Simulation summary

DFT (r2SCAN) run on BaZn2O3 (space group Immm), indium atom occupying a zinc lattice site (In_Zn), 25% In-doped finished: lattice constant a = 3.550 Å, b lattice parameter = 4.381 Å, cell parameter along the c axis = 11.00 Å, mean dopant-site bond length (CN = 5) = 2.202 Å, atomic volume change ΔΩ/Ω0 = 7.355 %
DFT (PBEsol) run on tetramanganese nitride (space group Pm-3m), bismuth atom occupying a manganese lattice site (Bi_Mn) (12-fold site), 6.25% Bi-doped (remark: doubtful) finished: lattice constant a = 3.729 Å, mean dopant-site bond length (CN = 12) = 2.767 Å, atomic volume change ΔΩ/Ω0 = 3.613 %